Computed values

bare (100)-oriented copper surface, ordered monolayer of the thiol C18H38S (R-SH → RS* + ½ H2, R = octadecyl), areal density 5.26 nm⁻², 2-molecule supercell by rev-vdW-DF2 (remark: not checked against measurements; without the metal adatoms that real thiolates bind) → per-molecule reaction energy ΔEr (from the uncoated surface and gaseous reactant, ΔEr < 0 favorable) -2.88 eV, reaction energy per unit area relative to the uncoated surface and gas-phase molecules (negative = favorable) -15.1 eV/nm²
Al2O3(0001) (α phase, clean surface), ordered monolayer of the carboxylic acid C12H24O2 (R-COOH → RCOO* + H*, R = undecyl, H* on a surface anion), areal density 3.41 nm⁻², 2-molecule supercell by optB88-vdW on rev-vdW-DF2 geometries (remark: not checked against measurements) → per-molecule reaction energy ΔEr (from the uncoated surface and gaseous reactant, ΔEr < 0 favorable) -3.62 eV